Simulation summary

Al3Zr2 (P4/m, No. 83) / r²SCAN / near-Fermi-level density of states (DOS, window half-width ≈ 0.2 eV): 0.483 states/eV per atom
GaNiTa(10-10) surface (P-62m, No. 189), 5.4 Å thin film / r²SCAN / near-Fermi-level density of states (DOS, window half-width ≈ 0.2 eV): 0.941 states/eV per atom